Calculated properties

compound; space group; method; mean free path of electrons at 300 K in r2SCAN [nm]
ReTi2B2; No. 127; phonons alone in r2SCAN, at 300 K; 18.3
IrLi; No. 187; phonons alone in r2SCAN, at 300 K; 8.3
Heusler AlTiRu2; -; phonons alone in r2SCAN, at 300 K; 4.1
ZrZnInAl; Pmmm; phonons alone in r2SCAN, at 300 K; 21.7
Na3Ba2N; P-3m1; phonons alone in r2SCAN, at 300 K; 14.2
WTaNaB6; No. 160; phonons alone in r2SCAN, at 300 K; 24.2
HfScC2; No. 166; phonons alone in r2SCAN, at 300 K; 10.1
NiLaAsH2; No. 187; phonons alone in r2SCAN, at 300 K; 17.8
Re3H; P6322; phonons alone in r2SCAN, at 300 K; 5.3
NaCaCu2Sb2; P-3m1; phonons alone in r2SCAN, at 300 K; 20.9